tetragonal NiPdSi (space group #129) was studied in r2SCAN (remark: the crystal is unstable), where its energy to precipitate solid elemental nickel equals 0.22 eV per Ni atom.